La6P5S in C2/m, Hf substituting for La (site 2 of 2), 1 in 18 / r2SCAN+SOC (remark: doubtful) / average DOS within approximately ±0.4 eV of the Fermi level: 0.241 states/eV per atom
Hf$_4$Ti$_2$SiGe$_3$ in Cm, monoclinic / MACE-MPA-0 (machine-learned potential) / bulk modulus K: 137 GPa
TaTi$_3$C$_4$ in Pm$\bar{3}$m, cubic / DFT-PBEsol / average DOS within approximately ±0.4 eV of the Fermi level: 0.260 states/eV per atom
BaLaAgO$_4$ in I4mm, tetragonal / DFT-r2SCAN / average DOS within approximately ±0.4 eV of the Fermi level: 0.221 states/eV per atom